Calculated properties

According to r²SCAN on HSE06 geometries, Mg on Hf's site next to W on Hf's site in monoclinic HfO2 in P21/c (charge +1, spin 1/2, about C1 symmetry) (remark: this charge is never the stable one) has a net spin on all the Hf atoms of -0.03 electrons, a net spin on all the Mg atoms of 0.00 electrons, a net spin on all the O atoms of 1.04 electrons and a net spin on all the W atoms of 0.00 electrons.
According to PBEsol on HSE06 geometries, La on Zr's site next to Y on Hf's site in HfZrO4 in Pc (polar orthorhombic phase, Hf and Zr in alternate (001) planes, charge -1, spin 1/2, about C1 symmetry) (remark: this charge is never the stable one) has a net spin on all the Hf atoms of 0.00 electrons, a net spin on all the La atoms of 0.03 electrons, a net spin on all the O atoms of 0.98 electrons, a net spin on all the Y atoms of 0.00 electrons and a net spin on all the Zr atoms of -0.01 electrons.
According to DFT-HSE06, a pair made of a vacancy on the Hf sublattice and Si on the Hf site in hafnon (hafnium orthosilicate) (net charge 0, spin quantum number 1, approx. C1 local symmetry) has a net spin on all the Hf atoms of -0.02 electrons, a net spin on all the O atoms of 2.03 electrons and a net spin on all the Si atoms of -0.01 electrons.